When brucite Mg(OH)2 is calculated with vdW-DF2, the computed E_g^dir is 4.07 eV.